## ordered Sn0.125Ge0.125Si0.75 (R3m)
PET-OMAD-S (machine-learned potential) results
lowest zone-center optical phonon frequency (negative if imaginary): 76.48 cm-1

## ordered Ta0.5Nb0.5P (Imm2), [010] axis strained uniaxially by +1%
MACE-MPA-0 (machine-learned potential) results
lowest zone-center optical phonon frequency (negative if imaginary): 117.9 cm-1